Computed values

thermal ALD of HfSi on Si-terminated HfSi(210) (axes b < c < a) from Hf(CH3O)(MeCp)2(CH3), then SiH3N(CH3)2, doses: 10 Pa for 2 s then 100 Pa for 10 s, with 5 s purges / a mean-field microkinetic model on optB88-vdW//rev-vdW-DF2 (worse than guessing on published processes) (remark: this model missed its lab check; the model has no sink for the precursor's carbon, so any that stays limits growth; no growth of HfSi, with solid Si3N4 favoured; that may be false, as this functional puts deposition too far uphill) / net areal density of Hf atoms added per cycle at 100 °C 0.00 atoms/nm² / net areal density of Si atoms added per cycle at 100 °C 0.00 atoms/nm²